Calculated properties

Compound  Case  Theory  Remark  C_Q (e²qQ/h) of ¹¹⁵In [MHz]  EFG asymmetry parameter η
In-Zn-O in the amorphous phase (In:Zn at. ratio 5:1)  In atom (bonded to 4 O; 3.92 Å from the defect) at an O vacancy holding one H (charge +1; as H on metal; the missing O was bonded to 4 In; nearest metals In at 2.0 Å, In at 2.3 Å, In at 2.5 Å, In at 2.9 Å and Zn at 3.4 Å)  r²SCAN  such values missed their lab check, which had only other elements; a learned potential made the glass  360  0.22
In-Zn-O in the amorphous phase (In:Zn at. ratio 2:1)  In atom (bonded to 6 O at 2.15 to 2.25 Å), pristine, quenched model 7  r²SCAN  such values missed their lab check, which had only other elements; a learned potential made the glass  -97  0.62